Calculations on monoclinic CsTl₂CrCl₆ (P2₁/c) with r2SCAN+U+rVV10 yield an E_above_hull of 49 meV/atom, a calculated density of 4.56 g/cc and a ΔH_f (incl. SOC) of -1.460 eV/atom.